We ran PBE+U on Li3TlCr2F12 in P-3 and found that its magnetization M is 0.3 μB per atom.